Simulation summary

PET-OMat-S (machine-learned potential) run on RbHS [Cmcm], under 3 GPa pressure, initially in the Cmcm phase finished: volume = 22.4 Å³/atom
DFT (r2SCAN) run on Bi2InTe2Se2Cl [Cm] (remark: doubtful: it relaxed to a cell whose proportions differ from the given one's by over 8%) finished: volume = 31.1 Å³/atom
DFT (PBEsol) run on KSeO2H [P21/m] finished: volume = 16.6 Å³/atom
DFT (r2SCAN) run on chalcopyrite InGaP2 finished: volume = 22.8 Å³/atom
hybrid DFT (HSE06) run on V2NbRu [P4/mmm] finished: volume = 14.1 Å³/atom
optB88-vdW run on HfTiIn [P4/nmm] finished: volume = 21.4 Å³/atom
PET-OMat-S (machine-learned potential) run on Cs3P [P6/mmm] finished: volume = 65.5 Å³/atom
PET-OMat-S (machine-learned potential) run on Y3Pd2Al [P4/mmm] finished: volume = 22.4 Å³/atom
SCAN+rVV10 run on Mg2NiCu [Fm-3m] finished: volume = 14.0 Å³/atom
PET-OMat-S (machine-learned potential) run on NaBiS2 [R-3m] finished: volume = 24.4 Å³/atom
DFT (r2SCAN) run on Be4Te3Se [Amm2], biaxial ε∥ = +1%, (010) plane finished: volume = 22.5 Å³/atom
r2SCAN+rVV10 run on LuScTe2BrCl [Pmm2], biaxial ε∥ = +3%, (001) plane finished: volume = 32.7 Å³/atom
DFT (r2SCAN) run on LaNiSiN [P4/nmm] finished: volume = 15.2 Å³/atom
PET-MAD-S 1.6 (machine-learned potential) run on MgZn4Se3Te2 [Cm] finished: volume = 25.7 Å³/atom
DFT (PBEsol) run on HfPd [P4/nmm] finished: volume = 17.7 Å³/atom
DFT (r2SCAN) run on LuCuSe2 [R-3m] finished: volume = 27.4 Å³/atom